[r²SCAN] Al₃Sc [Pm3̄m], free-standing [111] NW (diameter 2.15 nm), wire stoichiometry Al₁₁₃Sc₃₈, 151 atoms in the 1D unit cell (remark: this method missed its lab check on elements' work functions): Φ = 3.81 eV
[r2SCAN+rVV10] initially bare Ir(100), after adsorbing 13.6 I per nm², 1.18 nm² cell (remark: a rebuilt layer, which a real surface needn't reach; this method missed its lab check on level shifts): electron work function = 5.81 eV, Δφ vs. the unmodified surface = 0.08 eV
[rev-vdW-DF2//r2SCAN+rVV10] initially bare NbN(100), after replacing 7.7 N per nm² by O, 0.78 nm² cell (remark: a rebuilt layer, which a real surface needn't reach): electron work function = 3.87 eV, Δφ vs. the unmodified surface = 0.31 eV
[rev-vdW-DF2] CO adlayer on Al-terminated Ni₂Al₃(101̄1), slab cell with a surface area of 1.21 nm² (remark: the surface itself rearranges; a forced packing, past saturation): electron work function at a surface coverage of 14.1 nm⁻² = 5.13 eV, mean atoms-in-molecules (Bader) net charge per adsorbate at 14.1 per square nanometre = -0.91 e
[PBEsol on rescaled r2SCAN geometries] TaSi2 [P6222], free-standing 1.18 nm diameter [2-1-10] nanowire, 36 atoms per repeat, as Ta12Si24 (remark: this method missed its lab check on elements' work functions; partly reconstructed from the ideal cut): Φ = 4.39 eV
[r2SCAN+rVV10] Au(111) surface carrying 13.7 adsorbed fluorine atoms per nm², with no termination before adsorption, 0.87 nm² slab cell (remark: a rebuilt layer, which a real surface needn't reach; this method missed its lab check on level shifts): electron work function = 7.25 eV, Δφ vs. the unmodified surface = 1.98 eV
[PBEsol on rescaled r2SCAN geometries] Os2Al3 [I4/mmm], free-standing 0.71 nm thick (001) film, 5 atomic layers, both faces Al-terminated and cut 1.26 Å above the next Os layer (remark: this method missed its lab check on elements' work functions): Φ = 3.38 eV
[PBEsol on rescaled r2SCAN geometries] Re [P6₃/mmc], isolated 0.89 nm thick (0001) slab, 4-layer slab (remark: this method missed its lab check on elements' work functions): Φ = 5.17 eV
[RPBE on rescaled PBEsol geometries] Co [P63/mmc], free-standing 1.7 nm thick (10-10) film, 16 atomic layers, both faces Co-terminated and cut 0.71 Å above the next layer (remark: this method missed its lab check on elements' work functions): Φ = 4.50 eV
[r2SCAN+rVV10] single Cs adatom on free-standing graphene containing a reconstructed V2(555-777) divacancy, adsorption geometry, 70-atom sheet under periodic boundary conditions: work function on the side with the atom = 3.27 eV
[RPBE on rescaled r2SCAN geometries] PtAl₂ [Fm3̄m], isolated 1.67 nm thick (100) slab, atomic layers: 11, termination: Al on both faces (remark: this method missed its lab check on elements' work functions): Φ = 3.87 eV
[r²SCAN] CoSi [P213], free-standing 0.76 nm thick (111) film, 12 atomic layers, unlike faces with the top one Co-terminated and cut 0.71 Å above the next Si layer, with 3 O atoms/nm² adsorbed in an ordered layer on the top face (remark: this method missed its lab check on elements' work functions; magnetic here, unlike the bulk, perhaps spuriously): mean work function φ (upper and lower surfaces) = 4.95 eV